Computed values

Calculations on NaAg3TiS4 (P-43m) with DFT-PBEsol yield an elastic stiffness c44 of 9.36 GPa, a ν$_{VRH}$ of 0.353, a v$_{L}$ (polycrystal) of 3.748 km s⁻¹, a polycrystalline shear wave velocity of 1.786 km s⁻¹ and a Debye temperature Θ$_{D}$ from the average sound velocity of 209.7 K.